Simulation summary

[PBEsol] CdPbS4Sn2 [Imma]: ΔH_f = -0.48 eV per atom
[PBEsol] As2GaIn4Sb3 [I-4m2], +1% uniaxial strain along [100]: energy relative to the unstrained structure = 0.540 meV/atom, uniaxial stress (tension positive) = 0.596 GPa